| Crystal | Case | Theory | Remark | Forward-switching intrinsic Ec, from the steepest gradient of the energy–polarization path [MV/cm] | Intrinsic coercive field from the maximum slope of the switching path, backward [MV/cm] |
|---|---|---|---|---|---|
| Pca2₁ ZrO2:C (1.56% anion-site substitution, 1.56% of O sites vacant for charge compensation) | stress-free Zr32CO62 supercell, uniform polarization switching through the Pbcm phase, oxygen passing through the cation planes | r2SCAN meta-GGA | the same calculation in r2SCAN+rVV10 missed its lab check; real films switch at far lower fields | 15.8 | 15.8 |